DFT results

In2GaAlN4 [Cm] was studied in DFT (PBE), where its lattice constant a equals 12.37 angstrom, its length of lattice vector b equals 3.363 angstrom, its unit cell dimension c equals 5.870 angstrom, its D$_{calc}$ equals 5.875 g/cm³, its avg. NN distance r$_{NN}$ equals 1.991 angstrom and its angle between the a and c axes of the conventional cell equals 117.7 degrees.